First-principles data

Compound	Method	Remark	Result
the Σ25 (430)[001] symmetric tilt grain boundary in rock-salt ZrN	r2SCAN	not checked against measurements; may depend on the cell's size	work of separation from the relaxed surface energies of the pristine crystal 3.28 J/m^2
Σ13 (0001) twist grain boundary in hcp Ru	r2SCAN	not checked against measurements	work of separation from the relaxed surface energies of the pristine crystal 4.54 J/m^2; Griffith work of fracture of the perfect crystal on the boundary planes 5.69 J/m^2
the (10-14)[1-210] symmetric tilt grain boundary in hcp Ti	r2SCAN	not checked against measurements; r2SCAN puts another bulk phase lower; may depend on the cell's size	work of separation from the relaxed surface energies of the pristine crystal 3.55 J/m^2
[112̄] symmetric tilt Σ25(534) grain boundary in fcc-Al	r2SCAN	not checked against measurements	work of separation from the relaxed surface energies of the pristine crystal 1.46 J/m^2; Griffith work of fracture of the perfect crystal on the boundary planes 2.06 J/m^2
Σ29 (520)[001] symmetric tilt grain boundary in bcc W	r2SCAN	not checked against measurements	work of separation from the relaxed surface energies of the pristine crystal 5.28 J/m^2; Griffith work of fracture of the perfect crystal on the boundary planes 8.11 J/m^2
Σ3 (110)/(114)[11̄0] asymmetric tilt GB in B1-MgO	r2SCAN	not checked against measurements	work of separation from the relaxed surface energies of the pristine crystal 3.08 J/m^2; Griffith work of fracture of the perfect crystal on the boundary planes 5.16 J/m^2
the (11-28) twin boundary in WC-type TaN	r2SCAN	not checked against measurements	work of separation from the relaxed surface energies of the pristine crystal 5.05 J/m^2; Griffith work of fracture of the perfect crystal on the boundary planes 7.81 J/m^2
(552)/[11̄0] symmetric tilt GB of β-Sn	r2SCAN	not checked against measurements; r2SCAN puts another bulk phase lower; may depend on the cell's size; the boundary is a wide layer	work of separation from the relaxed surface energies of the pristine crystal 0.81 J/m^2
Σ9 (771)/(-5-57)[1-10] asymmetric tilt grain boundary in diamond-cubic Si	r2SCAN	not checked against measurements; a lower structure may exist; may depend on the cell's size	work of separation from the relaxed surface energies of the pristine crystal 2.74 J/m^2
the (21-32) twin boundary in hcp Os	r2SCAN	not checked against measurements	work of separation from the relaxed surface energies of the pristine crystal 5.74 J/m^2; Griffith work of fracture of the perfect crystal on the boundary planes 8.31 J/m^2
the Σ19 (331)[1-10] symmetric tilt grain boundary in diamond-cubic Ge	r2SCAN	not checked against measurements	work of separation from the relaxed surface energies of the pristine crystal 2.27 J/m^2; Griffith work of fracture of the perfect crystal on the boundary planes 2.54 J/m^2
Σ5 (210)[001] symmetric tilt grain boundary in rock-salt TaC	r2SCAN	not checked against measurements	work of separation from the relaxed surface energies of the pristine crystal 3.35 J/m^2; Griffith work of fracture of the perfect crystal on the boundary planes 5.16 J/m^2